We ran r2SCAN on O_As substitutional defect at a 30° Shockley partial with As core in GaAs [F-43m, no. 216] (Burgers vector 1/6⟨112⟩, line along ⟨110⟩, glide plane (111), core structure: glide set, with its core atoms paired along the line, one defect per 16.0 Å of line) and found that its shortest interatomic distance to O at the core in charge state -1 is 1.96 angstrom, its q_Löwdin(O) at the dislocation core, defect charge q = -1 is -0.68 e, its core-centre distance of the minimum-energy site, charge -1 is 1.1 angstrom and its Voronoi excess volume, before segregation, of its most favourable core site at charge -1 is 4.6 %.
When interstitial O at the 60° dislocation with Burgers vector b = 1/2⟨110⟩ in Ir [Fm-3m, no. 225] (slip vector 1/2⟨110⟩ on (111), line sense along ⟨110⟩, one defect per 8.1 Å of dislocation length) is calculated with PBEsol, the shortest interatomic distance to O in the bulk crystal is 1.93 angstrom and the Löwdin partial charge of O in bulk material is -0.57 e.
We ran r2SCAN on O_i at the core of the undissociated screw dislocation in Si [Fd-3m, no. 227] (Burgers vector 1/2⟨110⟩, line along ⟨110⟩, core structure: glide set, reconstructed with a double period, one defect per 15.4 Å of line) and found that its distance between oxygen and its closest atom in the bulk, charge 0 is 1.61 angstrom, its Löwdin charge of O in the bulk, charge state 0 is -0.81 e and its defect-induced volume change upon relaxation in the bulk, charge 0 is 12.3 Å^3.
We ran r2SCAN on O_C at the Si core of the 30° Shockley partial dislocation in SiC [F-43m, no. 216] (Burgers vector 1/6⟨112⟩, line along ⟨110⟩, glide plane (111), core structure: glide set, with its core atoms paired along the line, one defect per 12.3 Å of line) and found that its distance between oxygen and its closest atom in the bulk, charge +2 is 2 angstrom and its Löwdin charge of O in the bulk, charge state +2 is -0.68 e.
When O interstitial at the 1/3⟨11-20⟩{1-100} edge dislocation in Co [P63/mmc, no. 194] (b = 1/3⟨11-20⟩, line direction [0001], slip plane (1-100), one defect per 8.2 Å of dislocation line) is calculated with RPBE, the distance between O and its closest neighboring atom at the core is 1.98 angstrom, the q_Löwdin(O) at the dislocation core is -0.91 e, the m_Hirshfeld(O) at the dislocation core is 0.17 μB, the distance r from the core center, most stable site is 1.2 angstrom and the Voronoi excess volume of its most favourable core site before segregation is 5.4 %.